DFT results

- BiNb (space group I4_1md), +1.6% (001) biaxial strain: LAK total energy per atom referenced to zero strain 7.881 meV/atom, mean biaxial stress (tension positive) 2.877 GPa
- Cd2Hg2STe3 (space group Pm), -1.2% biaxial strain in the (100) plane: PBE+D3(BJ) total energy per atom referenced to zero strain 1.112 meV/atom, mean biaxial stress (tension positive) -0.430 GPa
- HgMgS2 (space group R3m), uniaxial strain ∥ [11-20]: -0.8%: DFT-LDA total energy per atom referenced to zero strain 0.252 meV/atom, σ (uniaxial, tension positive) -0.393 GPa
- α-KHF2 (space group I4/mcm), +0.75% uniaxial strain along [100]: GGA-PBE total energy per atom referenced to zero strain 0.000 meV/atom, σ (uniaxial, tension positive) 0.247 GPa
- AgMo (space group P4/mmm), +1.2% (001) biaxial strain: GGA-PBEsol (remark: doubtful) total energy per atom referenced to zero strain 4.982 meV/atom
- LaYAl2O6 (space group R32), +1% biaxial strain in the (0001) plane, other dimensions held: MACE-MPA-0 (machine-learned potential) total energy per atom referenced to zero strain 3.244 meV/atom, mean biaxial stress (tension positive) 4.711 GPa
- Pb3S5SeSn3 (space group Cm), -4.5% (001) biaxial strain: DFT-LDA (remark: doubtful: the cells may differ in a second way, such as a distortion that only some of them made, so their differences needn't come from the stated change) total energy per atom referenced to zero strain 29.30 meV/atom
- α-Ga2O3, +1% biaxial strain parallel to (0001), zero out-of-plane strain: GFN1-xTB (tight binding) total energy per atom referenced to zero strain 2.269 meV/atom, mean biaxial stress (tension positive) 3.392 GPa
- beta-NaS (space group P6_3/mmc), +3% (0001) biaxial strain: GGA-PBE total energy per atom referenced to zero strain 8.710 meV/atom, mean biaxial stress (tension positive) 1.938 GPa
- MoS4Sn (space group P-6m2), +2% biaxial strain parallel to (0001), zero out-of-plane strain: DFT-LDA total energy per atom referenced to zero strain 10.98 meV/atom, mean biaxial stress (tension positive) 4.690 GPa
- AlAs3In3P (space group R3m), +0.75% (0001) biaxial strain: DFT-LDA total energy per atom referenced to zero strain 1.179 meV/atom, mean biaxial stress (tension positive) 1.002 GPa
- AlAs3Ga5P3 (space group Pmm2), uniaxial strain ∥ [001]: -1%: PET-OMat-S (machine-learned potential) total energy per atom referenced to zero strain 0.535 meV/atom, σ (uniaxial, tension positive) -0.770 GPa